KNaTiO3 (C2/c)
functional: r2SCAN
bulk modulus: 67 GPa

NiRuCuSi (F-43m)
functional: r2SCAN
bulk modulus: 240 GPa

Nb2WMo2 (Cmcm)
functional: r2SCAN
bulk modulus: 241 GPa

BaMg12 (I4/mmm)
functional: r2SCAN+rVV10
bulk modulus: 35 GPa

KYRuH6 (F-43m)
functional: r2SCAN
bulk modulus: 63 GPa

Sr5Mo2N7 (P-1)
functional: r2SCAN+rVV10
bulk modulus: 74 GPa

Ag2In2TeS3 (C2)
functional: r2SCAN
bulk modulus: 52 GPa

La2Ni15Cu2 (R-3m)
functional: r2SCAN
bulk modulus: 155 GPa